Computed values

Crystal & Symmetry & System & Functional & Remark & Result \\
\hline
Co5Al & P-62m, No. 189 & - & SevenNet-0 (machine-learned potential) & without LO-TO splitting & ω_max(Γ) 329 cm-1 \\
Ag2SnSeTe2 & Cmc21 & - & DFT (PBEsol) & doubtful: the gap is so narrow that the bands may be crossed or inverted & theoretical smallest direct gap 0.067 eV \\
GeGaSbSe & P3m1 & sheet, 1 layer & r²SCAN+D3(BJ) & - & cleavage energy 0.27 J m-2 \\
Na2ThF6 & P-31m, No. 162 & (11-20) surface, t_film = 5.6 Å & HSE12+SOC & - & EA 1.20 eV \\
AuO & P2_1/c, No. 14 & (110) surface, t_film = 14.0 Å & WC & doubtful: it includes the strain energy of another functional's geometry & specific surface energy 1.26 J m-2 \\
AlSiP & Cm, No. 8 & - & DFT (PBEsol) & - & V/N 20.4 Å³/atom \\
ZnIn2Se2S2 & Cmm2 & - & vdW-DF-C09 & - & bulk modulus K 45 GPa \\
MnFe3PdNi5 & Pmm2, No. 25 & - & DFT (r2SCAN) & doubtful: it relaxed to a cell whose proportions differ from the given one's by over 8% & electronic DOS in a window of about ±0.4 eV centered on the Fermi energy 0.646 states/eV per atom; spin polarisation near the Fermi level -55.33 %; G_Hill 70.80 GPa; Young's modulus (Voigt–Reuss–Hill average) 187.3 GPa; Γ-point frequency of the computational cell's topmost phonon branch 284.8 cm-1; maximum spin magnetic moment on a single atom 3.726 μB \\
ZrWTi3C5 & R3m & - & hybrid DFT (HSE06) & - & electronic DOS in a window of about ±0.4 eV centered on the Fermi energy 0.182 states/eV per atom \\
tin monoarsenide & - & thin film exposing the (110) face, thickness ~12 Å, Si replacing the outermost Sn atoms & DFT (r2SCAN) & - & theoretical energy gap 0.00 eV \\
YC3O6H3 & R3m, No. 160 & - & HSE12 & - & theoretical largest eigenvalue gap in the neighborhood of the Fermi level 6.425 eV; theoretical ε(lowest unoccupied) − ε(highest occupied) 6.425 eV \\
CsNaPH & P3m1, No. 156 & Ge_P, 11.1% Ge doping & AM05 & - & net spin magnetic moment per cell 1 μB; maximum spin magnetic moment on a single atom 0.546 μB \\
SrAsO3 & C2/m, No. 12 & - & DFT (r2SCAN) & doubtful & direction-averaged hole mass mh (harmonic mean) 0.674 m_e \\
TiMo8 & I4/mmm, No. 139 & (100) surface, t_film = 9.4 Å & r²SCAN+SOC & - & work function φ 4.10 eV \\
Pt5S3Se6Te & P3m1, No. 156 & Va_Se (q = 0) (site 5 of 6), 45-site supercell & DFT-LDA & - & electronic DOS in a window of about ±0.4 eV centered on the Fermi energy 0.304 states/eV per atom \\
orthorhombic CV2 & - & (001) surface, t_film = 7.5 Å & DFT (r2SCAN) & - & mean distance to the closest neighbouring atom 1.974 angstrom; slab thickness between the outermost nuclei 5.990 angstrom; smallest interatomic separation 1.948 angstrom \\
Co2GaGe & Fm-3m, No. 225 & Va_Ga (q = 0), 32-site supercell & BEEF-vdW & - & electronic DOS in a window of about ±0.4 eV centered on the Fermi energy 0.567 states/eV per atom; spin polarisation near the Fermi level 22.25 %; net spin magnetic moment per cell 7.953 μB; maximum spin magnetic moment on a single atom 0.558 μB \\
Na2Li2SrP2 & R-3m, No. 166 & Na_Li (q = 0), 49-site supercell & hybrid DFT (HSE06) & - & theoretical largest eigenvalue gap in the neighborhood of the Fermi level 1.799 eV; theoretical ε(lowest unoccupied) − ε(highest occupied) 1.799 eV \\
YAgSSe & R-3m, No. 166 & - & r²SCAN+D3(BJ) & - & V/N 22.9 Å³/atom \\
HfTiF6 & Fm-3m, No. 225 & O_F, 1 of 24 replaced & DFT (r2SCAN) & - & spin polarisation near the Fermi level 99.51 %; net spin magnetic moment per cell 7 μB \\
CuAl2Se3I & Cm & - & DFT (PBEsol) & - & V/N 24.7 Å³/atom \\
Ag2InGaSe2Te2 & C2, No. 5 & (100) surface, t_film = 9.3 Å & r²SCAN+D4 & doubtful: the cells may differ in a second way, such as a distortion that only some of them made, so their differences needn't come from the stated change & ionisation energy 5.53 eV \\
BaSi4O9 & P-6c2, No. 188 & Ga_Si (6-fold site), 1 of 8 replaced & hybrid DFT (HSE06) & - & theoretical largest eigenvalue gap in the neighborhood of the Fermi level 6.002 eV; theoretical ε(lowest unoccupied) − ε(highest occupied) 0.000 eV \\
Na2PtSe2 & Cmc2_1, No. 36 & (100) surface, t_film = 7.4 Å & r²SCAN-L & - & EA 3.24 eV \\